Task: estimate the r²SCAN result for the (0001) facet of AlB$_{2}$ (aluminium diboride) [P6/mmm] (outermost layer a half-occupied layer of Al, subsurface 2 B).
Answer: outer atoms move out from slab middle (Al) -0.11 Å

Q: What does r2SCAN with HSE06 band edges give for Si on Zn's site in BaZn2Si2O7 [Cmcm] (remark: further charges may be stable)?
A: The transition level above valence band (+2/0) is 4.33 eV and the transition level below conduction band (+2/0) is 0.94 eV.